{"formula": "GeSi", "sg": "Amm2", "case": "aluminum incorporated on the silicon sublattice (AlSi) (next to 4 Ge), 25% aluminum-substituted, -1.2% equibiaxial strain in (100) ∥ cubic {110}", "xc": "GGA-PBE", "cell length a [Å]": 4.063, "b [Å]": 7.839, "c [Å]": 11.08, "average distance from the impurity site to the 4 nearest atoms [Å]": 2.450, "atomic volume change ΔΩ/Ω_0 [%]": 1.657}
{"formula": "CdS2Zn", "sg": "R3m", "case": "neutral interstitial hydrogen atom (H_i), cell size N_atoms = 28", "xc": "GGA-PBE", "largest displacement of a host atom [Å]": 0.503}
{"formula": "Al2As2InP", "sg": "Imm2", "case": "(1 0 0) face, 6.1 Å thin film", "xc": "PBE+D3(BJ)", "ionization potential (IP) [eV]": 5.4}
{"formula": "TiFeB2", "sg": "Pmn21", "case": "(100) surface, 6.0 Å film", "xc": "GGA-PBE", "remark": "not the ground state", "computed bandgap [eV]": 0.0}